Task: estimate the r2SCAN result for Zn3Ca2Ba2As3F5(001) (#129).
Answer: γ_surf 0.57 J/m²